Calculated properties

Nd₂Rh₃Al₉ (space group Cmcm, #63)
functional: GGA-PBEsol
f → unoccupied band transition energy within Hubbard-I: 4.3 eV